{"compound": "SiHI2 on PtSi(011) (axes b < a < c), Si termination, precovered with 6.3 Cl per nm²", "system": "1.58 nm² cell", "method": "rev-vdW-DF2", "shortest bond from adsorbate Si to surface Pt [Å]": 2.42, "longest I-Si bond length within the adsorbate [Å]": 2.49, "Si-H bond length within the adsorbate [Å]": 1.48}